DFT results

Q: What does r²SCAN + a Boltzmann size-effect model give for Cu2TiAl (space group Fm-3m) ((111) top surface, current in that plane and perpendicular to [10-1], single crystal with fully diffuse surfaces) (remark: not checked against measurements; its bulk resistivity comes from a calculation that missed its lab check)?
A: The thin-film resistivity at 295 K (5 nm thick) is 29.3 μΩ cm, the thin-film resistivity at 295 K (10 nm thick) is 22.0 μΩ cm and the thin-film resistivity at 295 K (20 nm thick) is 18.4 μΩ cm.

Q: What does DFT-LDA give for SrTiO3 (perovskite, 4 f.u. cell, 1 Zr in place of Ti) (P4 film, (001) orientation, epitaxially clamped to SrVO3) (remark: not checked against measurements; for one orientation of the dopants)?
A: The strain energy relative to the stress-free cell is 91.3 meV per formula unit, the mean in-plane stress (positive if tensile) is -9.4 GPa and the imposed biaxial strain (positive if tensile) is -3.38 %.

Task: estimate the LAK on r²SCAN geometries result for an In atom (neighbours O at 2.08, 2.11, 2.17, 2.18, 2.33 and 2.51 Å; nearest metal Ga at 3.18 Å; 3.87 Å from the defect) at interstitial H (charge 0; as H on metal; nearest metals Zn at 1.7 Å, Zn at 1.8 Å, Ga at 2.9 Å, Zn at 3.4 Å and Zn at 3.5 Å) in a-InGaZnO4 model prepared by cooling at 3 K/ps (remark: a learned potential made the glass; this form is never the stable one in HSE06).
Answer: net s spin on the atom (in its PAW sphere) -0.004 electrons, net p spin on the atom (in its PAW sphere) -0.003 electrons and net d spin on the atom (in its PAW sphere) 0.001 electrons

Task: estimate the PBE0-D3(BJ)//ωB97X-D3(BJ) result for the gas-phase protolysis ZrCl4 + N2H4 → Zr(NH2NH)Cl3 + HCl (remark: the same calculation in ωB97M-V missed its lab check on activation energies; the saddle lies below the separated products).
Answer: activation enthalpy at 298 K (from separated reactants, singlet path) 16.3 kJ/mol

Task: estimate the r²SCAN+rVV10 result for the reaction PH3(g) + Cl* → PH2* + HCl(g) (exchange with a surface group; the two bonds swap partners) at a surface Si atom on Si(110) surface with Cl termination (in-plane supercell area 1.25 nm²) (remark: not checked against measurements; includes the strain of a crowded layer).
Answer: activation barrier (from the adsorbed state) 3.30 eV, transition-state energy (relative to the separated reactants) 3.14 eV, reverse barrier (from the adsorbed products) 2.82 eV and overall barrier (largest rise from any state to a later one, desorption included) 3.30 eV

Task: estimate the PBE0-D3(BJ)//ωB97X-D3(BJ) result for TeO2Br⁻ formation by electron attachment to gas-phase TeO2Br2 with loss of a neutral bromine atom (remark: not checked against measurements).
Answer: thermochemical threshold energy at 0 K -2.58 eV

Q: What does LDA on rescaled PBEsol geometries give for the (221) facet of CoSi2 (CaF2 type, unreconstructed, vicinal of (111), intact Si-Co-Si terrace layer, 3rd lowest-energy edge (PBEsol, midpoint μ), min. CN = 4 at Co, ΔN_Si = −1 per period vs. bulk + terraces) (remark: not checked against measurements)?
A: The surface energy (chemical potentials midway between the pure elements' limits) is 2.40 J/m².

Q: What does r²SCAN on PBEsol geometries give for germanium atoms randomly occupying silicon lattice sites in tetragonal WSi2 (space group I4/mmm) (12.2 defects per 100 lattice sites, i.e. 18% of the Si sublattice)?
A: The rough share of the projected density of states at the Fermi level (on W) is 82 %, the rough share of the projected density of states at the Fermi level (on Si) is 13 % and the rough share of the projected density of states at the Fermi level (on Ge) is 5 %.

Task: estimate the hybrid DFT (HSE06) result for a Si vacancy near the interface of SiO2 on Si(001) under 1.5% biaxial tension (7.6 Å into the Si from interface 1, at a site bonded to 4 Si, Fermi level at the VBM of Si, against Si) (remark: one site in one model; not checked against measurements).
Answer: formation energy (charge +2) 4.37 eV, formation energy (charge +1) 4.02 eV, formation energy (charge 0) 4.11 eV and formation energy (charge -1) 4.66 eV

Q: What does transition-state theory on rev-vdW-DF2//r²SCAN+rVV10 give for the reaction C5H14NSi* + NH3 → SiMe3(NMe2) + NH2* at a full inhibitor layer of (dimethylamino)trimethylsilane (bound by SiMe3(NMe2) → SiC5H14N* + ½ H2; 1.9 per nm²) on bare Ru(0001) (1.57 nm² cell, gas at 10 Pa) (remark: r2SCAN+rVV10 missed its lab check on layers' densities and losses)?
A: The Arrhenius activation energy of the reaction from the adsorbed state (250 °C) is 1.33 eV, the log10 of the rate constant of the reaction from the adsorbed state in s⁻¹ (250 °C) is 0.6, the log10 of the reverse rate constant in s⁻¹ (250 °C) is 2.2, the Arrhenius activation energy of desorption of the gaseous product (250 °C) is 0.71 eV, the log10 of the rate constant of desorption of the gaseous product in s⁻¹ (250 °C) is 12.2 and the log10 of the reaction probability per collision (250 °C) is -10.5.

Q: What does HISS give for a zirconium-site vacancy (VZr) in monoclinic HfZrO4 (space group Pc) (overall spin moment 0 μB when the defect charge is -2, 1 μB when it is -3, metastable arrangement when it is -3) (remark: a lower electronic state was found; one charge is never the lowest (negative U); from an extrapolated curve; such values missed their lab check)?
A: The relaxation energy (charge -3, from the geometry of charge -2) is 4.94 eV.

Q: What does transition-state theory with Eckart tunneling on r²SCAN-D4//ωB97X-D3(BJ) give for the gas-phase protolysis Pt(acac)2 + N2H4 → Pt(NH2NH)(acac) + Hacac (Hacac: acetylacetone (enol), acac: acetylacetonate) (remark: the same calculation in ωB97M-V missed its lab check on rates)?
A: The log10 of the rate constant in cm³ molecule⁻¹ s⁻¹ (100 °C, high-pressure limit) is -23.6, the log10 of the rate constant in cm³ molecule⁻¹ s⁻¹ (200 °C, high-pressure limit) is -21.6, the log10 of the rate constant in cm³ molecule⁻¹ s⁻¹ (300 °C, high-pressure limit) is -20.2 and the log10 of the rate constant in cm³ molecule⁻¹ s⁻¹ (400 °C, high-pressure limit) is -19.2.